formula; system; method; remark; result
bare Mo(110); C atom (bonded to H, 2 C and Ru, and to Mo of the surface) of intact adsorbed RuCp2, coverage 0.89 per nm²; PBEsol ΔSCF on r2SCAN+rVV10 geometries; "its lab check passed, but had no case like this; partly dissociated, with a bond stretched by over 18%"; C 1s binding energy (referenced to the Fermi level, calibrated to one measured line) 284.55 eV
uncovered (110) face of tungsten; "C atom (bonded to 3 H and C; one of 2 alike) of intact adsorbed AlMe2(OiPr), coverage 0.88 per nm²"; r2SCAN ΔSCF on r2SCAN+rVV10 geometries; "its lab check passed, but had no case like this; at best metastable, as a reacted form is lower"; C 1s binding energy (referenced to the Fermi level, calibrated to one measured line) 284.76 eV
clean (110)-oriented GaAs surface; "C atom (bonded to H and 2 C; C-C 1.38 to 1.43 Å) of intact adsorbed Pt(MeCp)Me3, coverage 0.74 per nm²"; r2SCAN ΔSCF on r2SCAN+rVV10 geometries; "its lab check passed, but had no case like this; partly dissociated, with a bond stretched by over 18%"; C 1s binding energy (referenced to the vacuum level of the adsorbate-free surface, calibrated to one measured line) 289.04 eV
bare GaN(10-10); "C atom (in C6H16NSi; bonded to 3 H and C; C-C 1.54 Å; one of 3 alike) of reacted SiH3(NiPr2) (split into C6H16NSi (on Ga and N) and H (on Ga)), coverage 1.01 per nm²"; r2SCAN ΔSCF on r2SCAN+rVV10 geometries; "its lab check passed, but had no case like this; other products may be lower"; C 1s binding energy (referenced to the vacuum level of the adsorbate-free surface, calibrated to one measured line) 290.49 eV
silanol-terminated SiO2 (α-cristobalite, (101) face) with 4.9 single ≡Si–OH sites per nm²; "C atom (in a molecule with no bond to the surface; bonded to 2 H, C and P; one of 3 alike) of intact adsorbed PEt3, coverage 0.61 per nm²"; HSE06 ΔSCF on r2SCAN+rVV10 geometries; its lab check passed, but had no case like this; C 1s binding energy (referenced to the vacuum level of the adsorbate-free surface, calibrated to one measured line) 290.33 eV
bare monoclinic HfO2(001); "C atom (bonded to 3 H and C; 1.9 Å above the adsorbate-free surface's top heavy atom) of intact adsorbed AlEt3, coverage 0.95 per nm²"; r2SCAN ΔSCF on r2SCAN+rVV10 geometries; "its lab check passed, but had no case like this; the surface is metastable, as it has a lower form; at best metastable, as a reacted form is lower"; C 1s binding energy (referenced to the vacuum level of the adsorbate-free surface, calibrated to one measured line) 290.32 eV
NH2/NH-terminated β-Si3N4(0001) with 6.0 NH2 nm⁻² and 6.0 NH nm⁻²; "C atom (in C2H10N3Si; bonded to 3 H and N; one of 2 alike) of the adsorbed product of the step N-SiH(NMe2)2* + N2H4 → N-SiH(NMe2)(NHNH2)* + HNMe2 (earlier: SiH(NMe2)3 binds at N-H and loses NMe2 as HNMe2), coverage 0.67 per nm²"; PBEsol ΔSCF on r2SCAN+rVV10 geometries; "its lab check passed, but had no case like this; the product may have lower forms"; C 1s binding energy (referenced to the vacuum level of the adsorbate-free surface, calibrated to one measured line) 289.90 eV
uncovered (0001) face of ruthenium; "C atom (bonded to H and 2 C, and to Ru of the surface; one of 4 alike) of intact adsorbed RuCp2, coverage 0.99 per nm²"; RPBE ΔSCF on r2SCAN+rVV10 geometries; "its lab check passed, but had no case like this; partly dissociated, with a bond stretched by over 18%"; C 1s binding energy (referenced to the Fermi level, calibrated to one measured line) 284.14 eV
hydroxylated α-Al2O3 (0001) facet with bridge-bonded OH at a surface concentration of 15.3/nm²; "C atom (in a molecule with no bond to the surface; bonded to H, 2 C and Ru; C-C 1.43 to 1.52 Å, C-Ru 2.16 Å; one of 4 alike) of intact adsorbed (benzene)(1,3-cyclohexadiene)ruthenium, coverage 0.73 per nm²"; HSE06 ΔSCF on r2SCAN+rVV10 geometries; its lab check passed, but had no case like this; C 1s binding energy (referenced to the vacuum level of the adsorbate-free surface, calibrated to one measured line) 288.28 eV
uncovered (0001) face of cobalt; "C atom (bonded to H and 2 C, and to 2 Co of the surface; one of 2 alike) of intact adsorbed RuCp2, coverage 1.19 per nm²"; PBEsol ΔSCF on r2SCAN+rVV10 geometries; "its lab check passed, but had no case like this; partly dissociated, with a bond stretched by over 18%; at best metastable, as a reacted form is lower"; C 1s binding energy (referenced to the Fermi level, calibrated to one measured line) 284.42 eV
uncovered (100) face of copper; "C atom (in CH3; bonded to 3 H, and to 2 Cu of the surface; one of 2 alike) of reacted InMe3 (split into CH3In (on Cu) and 2 × CH3 (on Cu)), coverage 0.99 per nm²"; r2SCAN ΔSCF on r2SCAN+rVV10 geometries; "its lab check passed, but had no case like this; other products may be lower"; C 1s binding energy (referenced to the Fermi level, calibrated to one measured line) 283.47 eV
hydroxylated m-ZrO2(-111) at a bridging OH coverage of 4.5 nm⁻²; C atom (bonded to 2 H, O and C) of intact adsorbed BuOH, coverage 0.75 per nm²; HSE06 ΔSCF on r2SCAN+rVV10 geometries; "its lab check passed, but had no case like this; a bond of the surface opens"; C 1s binding energy (referenced to the vacuum level of the adsorbate-free surface, calibrated to one measured line) 291.16 eV
bare β-Ga2O3 (010) surface; "C atom (in C2H6N; bonded to 3 H and N; C-N 1.46 Å) of reacted SiH(NMe2)3 (split into C4H12N2Si (on Ga and O), H (on Ga) and C2H6N (on Ga)), coverage 0.73 per nm²"; r2SCAN ΔSCF on r2SCAN+rVV10 geometries; "its lab check passed, but had no case like this; the surface is metastable, as it has a lower form; other products may be lower"; C 1s binding energy (referenced to the vacuum level of the adsorbate-free surface, calibrated to one measured line) 290.52 eV
clean wurtzite ZnO(10-10); "C atom (in C2H3O2; bonded to 3 H and C) of reacted acetic acid (split into C2H3O2 (on Zn) and H (on O)), coverage 0.75 per nm²"; PBEsol ΔSCF on r2SCAN+rVV10 geometries; other products may be lower; C 1s binding energy (referenced to the vacuum level of the adsorbate-free surface, calibrated to one measured line) 290.35 eV
NiSi(010) (clean surface, Pnma indexing, b = shortest axis); "C atom (bonded to 2 H, N and C; C-N 1.49 Å, C-C 1.52 Å; one of 2 alike) of intact adsorbed SiH2(NEt2)2, coverage 0.44 per nm²"; PBEsol ΔSCF on r2SCAN+rVV10 geometries; "its lab check passed, but had no case like this; the thin slab distorts; the surface is metastable, as it has a lower form"; C 1s binding energy (referenced to the Fermi level, calibrated to one measured line) 285.81 eV
bare Rh(111); "C atom (in C2H5; bonded to 2 H and C, and to Rh of the surface; one of 2 alike) of the adsorbed product of the step ZnEt* → Zn* + Et* (earlier: ZnEt2 dissociates at its bond to Et), coverage 1.01 per nm²"; r2SCAN ΔSCF on r2SCAN+rVV10 geometries; "its lab check passed, but had no case like this; the product may have lower forms"; C 1s binding energy (referenced to the Fermi level, calibrated to one measured line) 283.00 eV